First-principles data

- rock salt aluminum arsenide (Fm-3m, #225), (001) surface, 13.1 Å film: PBEsol E_surf 0.54 J m-2
- TaMoCo6 (Amm2, #38): PBE atomic volume 11.7 Å3/atom